Simulation summary

HSE06 on r²SCAN geometries run on non-crystalline InGaZnO4 formed by cooling at 270 kelvin per picosecond, O atom (bonded to 1 In, 1 Ga and 1 Zn; to 1 In, 1 Ga and 2 Zn without the defect; 3.47 Å from the defect) at an O vacancy with one H 4.0 Å away (charge +1; as H on metal; the missing O was bonded to 1 In and 2 Zn; the metals nearest to the vacant site are Zn at 1.8 Å, In at 2.2 Å, Zn at 2.3 Å, In at 2.8 Å and Ga at 3.1 Å) (remark: such values missed their lab check; a learned potential made the glass; includes a lasting rearrangement of the glass) finished: ¹⁷O quadrupole coupling constant (C_Q) = 4.16 MHz
PBE0-D3(BJ)//ωB97X-D3(BJ) run on gas-phase dissociative ionization e⁻ + SeH(OSiMe3) → Se(OSiMe3)⁺ + H + 2 e⁻ (remark: not checked against measurements) finished: thermochemical reaction threshold ΔE(0 K) = 10.84 eV
DFT (r2SCAN) run on cubic niobium nitride [Fm-3m, cubic], sheared along [001] on (110), cell otherwise free to relax (remark: in r2SCAN the structure is unstable, or nearly so, even before it's strained) finished: true shear stress τ at γ = 35% = 32.8 GPa, true shear stress τ at γ = 38.5% = 40.2 GPa, true shear stress τ at γ = 42% = 48.2 GPa, true shear stress τ at γ = 45.5% = 56.4 GPa, true shear stress τ at γ = 47.2% = 59.8 GPa, true shear stress τ at γ = 48.1% = 61.4 GPa
DFT (r2SCAN) run on amorphous indium gallium zinc oxide with an atomic ratio of In:Ga:Zn = 3:1:1, O atom (bonded to 3 In and 1 Ga; 3.12 Å from the defect) at an O vacancy holding one H (charge +1; as H on metal; the missing O was bonded to 2 In and 2 Zn; nearest metals Zn at 1.7 Å, Zn at 1.8 Å, In at 2.5 Å, In at 2.7 Å and Zn at 3.6 Å) (remark: such values missed their lab check; a learned potential made the glass) finished: ¹⁷O quadrupole coupling constant (C_Q) = 4.40 MHz, asymmetry parameter of the nuclear quadrupole interaction = 0.56
HISS run on β-Ga2O3 [C2/m], S on O's site next to a vacancy of O, on the O site with 3 Ga neighbours at a mean 1.91 Å and the O site with 3 Ga neighbours at a mean 1.91 Å, net spin 0 μB at charge +2 and 1 μB at charge +1, in a metastable form at charge +2 (remark: one charge is never the lowest (negative U); one vibration describes it poorly; from an extrapolated curve; such values missed their lab check) finished: Huang-Rhys parameter for charge state +1, from the relaxed geometry of charge state +2 = 67
DFT (r2SCAN) run on Ga7AlAs8 [F-43m], Nb on Ga's site, an ordered alloy, on the 4a site with 4 As neighbours at a mean 2.46 Å finished: Nb–As nearest-neighbour bond length for charge +2 = 2.48 Å, off-center displacement of Nb (charge state +2) = 0.11 Å, Nb–As nearest-neighbour bond length for charge +1 = 2.53 Å, off-center displacement of Nb (charge state +1) = 0.08 Å, Nb–As nearest-neighbour bond length for charge 0 = 2.54 Å, off-center displacement of Nb (charge state 0) = 0.04 Å
hybrid DFT (HSE06) run on monoclinic ZrO2 [P21/c], Cl on O's site next to Nb on Zr's site, charge -1, spin 1/2, on the O site with 3 Zr at a mean 2.09 Å, about C1 symmetry, nucleus: Zr with 7 O at 2.11 to 2.31 Å, 3.02 Å from the atom with the most spin (remark: hardly checked against measurements for such a metal; the isotropic part lacks core polarization) finished: ⁹¹Zr dipolar hyperfine term T (A∥ = a_iso + 2T) = 2.10 MHz
rev-vdW-DF2 run on MoOF4 on B-precovered Mo(110) (23.2 B/nm²), supercell area of 1.12 nm² finished: d_min(F–B), adsorbate F to surface B = 1.44 Å, longest Mo–F bond in the adsorbed species = 2.20 Å
ωB97M-V//ωB97X-D3(BJ) run on the gas-phase protolysis Rh(MeCp)(chd) + HBr → Rh(chd)Br + MeCpH, MeCpH: 1-methylcyclopentadiene, chd: 1,3-cyclohexadiene finished: Eckart tunnelling correction κ for the highest-energy TS at 100 °C = 1, Eckart tunnelling correction κ for the highest-energy TS at 200 °C = 1, Eckart tunnelling correction κ for the highest-energy TS at 300 °C = 1, Eckart tunnelling correction κ for the highest-energy TS at 400 °C = 1
DFT (r2SCAN) run on amorphous Ga-Zn oxide (Ga:Zn = 1:2), O atom (bonded to 3 Zn; 3.53 Å from the defect) at an O vacancy (charge +2; the missing O was bonded to 1 Ga and 3 Zn; nearest metals Zn at 2.3 Å, Zn at 2.8 Å, Zn at 3.3 Å, Zn at 3.3 Å and Zn at 3.6 Å) (remark: not checked against measurements; a learned potential made the glass; includes a lasting rearrangement of the glass; without the cell's charged background, about 0.2 eV higher per unit of positive charge; with the core hole its sign may differ) finished: ΔEB(O 1s, initial state) with respect to the pristine-film O average = -0.79 eV, defect-induced initial-state shift in the O 1s binding energy of the same atom = -0.20 eV
PBE0-D3(BJ)//ωB97X-D3(BJ) run on the gas-phase oxidative addition Cu(hfac) + CH3OH → CuH(CH3O)(hfac), hfac: hexafluoroacetylacetonate (remark: the same calculation in ωB97M-V missed its lab check on transition metals' reaction enthalpies; a species has a lower, rearranged form) finished: ΔH_rxn at 298 K = 110.5 kJ/mol
optB88-vdW on rev-vdW-DF2 geometries run on adsorbate-free Ir(111) surface, ordered monolayer of the carboxylic acid C12H24O3 (R-COOH → RCOO* + ½ H2, R = 11-hydroxyundecyl), packing density 4.49 molecules/nm², 2 per supercell (remark: this kind of calculation missed its lab check; such changes were mostly too negative; noisy by about 0.05 eV) finished: work-function modification Δϕ due to the coating = -2.26 eV
r²SCAN+rVV10 run on amorphous Zn2SiO4 network, reaction Zn-O + NH3 → Zn-NH2 + H-O of one molecule with one Zn-O bond, zinc–oxygen bond of 2.07 Å taken as representative, attacked zinc with 4 O neighbours, leaving oxygen bonded to 1 Si and 3 Zn at 98°, 113° and 121° to the bond, before any molecule is present (remark: a learned potential made the glass) finished: net charge on the attacked Zn by Bader partitioning = 1.30 e, partial charge (Bader) on the leaving O = -1.48 e
r²SCAN+rVV10 run on Si0.5Ge0.5(100), with OH on each dimer's Si and H on its Ge, on alternate sides of the row, band of the O-H stretch of weakly hydrogen-bonded OH bonded to Si (2 modes per cell) at the reacting site after the step O-H* + SiMe3(NMe2) → O-SiMe3* + HNMe2, 1.2 nm² surface cell (remark: one random arrangement of the alloy; the product may have lower forms; rough for a hydrogen-bonded group) finished: ν_anh (Morse estimate) = 3564 cm⁻¹
HSE06 (partly with r²SCAN force constants) + T-matrix and Boltzmann transport run on bromellite (beryllium oxide), point defect N_i, q = -1, n_def = 1 × 10²⁰ cm⁻³, no scattering by free carriers (remark: the same calculation in r2SCAN missed its lab check on dopants that give free carriers; the defect's scattering is probably a little low) finished: average defect scattering rate of 3 THz phonons from the force-constant difference alone = 2.6 ns⁻¹, average defect scattering rate of 4 THz phonons from the force-constant difference alone = 9.8 ns⁻¹, average defect scattering rate of 6 THz phonons from the force-constant difference alone = 160 ns⁻¹, average defect scattering rate of 8 THz phonons from the force-constant difference alone = 160 ns⁻¹, average defect scattering rate of 12 THz phonons from the force-constant difference alone = 120 ns⁻¹, average defect scattering rate of 16 THz phonons from the force-constant difference alone = 130 ns⁻¹
r²SCAN+rVV10 run on SrO-terminated tetragonal SrTiO3(001), hydroxylated and reconstructed, with bridging OH (two Sr each) and lattice OH, and Cl in place of 0.8 OH per nm², 1.21 nm² supercell (remark: from a provisional projection) finished: mean ICOHP of the intact Sr–O back bonds before modification, for surface Sr bonded to 1 Cl of the added atoms = -0.72 eV, ⟨ICOHP⟩ of intact Sr–O backbonds, after modification, surface Sr with 1 added Cl = -0.74 eV